Calculated properties

N diffusion along the coincidence interface of Mo(001) with TiN(001), matched at 8:9 surface cells, rotated by 45°, TiN strained by -0.7% and -0.7%; r²SCAN (remark: this method missed its lab check; an idealized interface); ΔE for moving the solute from its most stable bulk Mo site to the segregation site (negative = downhill): -1.99 eV
magnesium as an impurity at the Σ = 11 (113) symmetrical tilt boundary about [11̄0] in b.c.c. molybdenum, 1.01 solute atoms per nm²; RPBE (remark: the same calculation in r2SCAN missed its lab check); E_seg at the most stable site (reference: most stable site in bulk Mo, negative = bound): -1.11 eV